Calculated properties

* interstitial O near the interface of amorphous HfO2 on monolayer MoS2, 0.0 Å into the monolayer MoS2 from interface 2, bonded to 1 Hf + 1 S at charge 0, bonded to 1 Hf + 1 S at charge -2: HSE06+D3(BJ) (remark: one site in one model; a metastable level; includes a wider rearrangement of the stack; not converged with the cell's size; this method missed its lab check) vertical -1 → 0 transition level above the valence band maximum of monolayer MoS2 1.65 eV, relaxation energy after the vertical transition from charge -1 to 0 0.38 eV, ΔQ between the relaxed geometries of charge states 0 and -1 2.3 amu^½ Å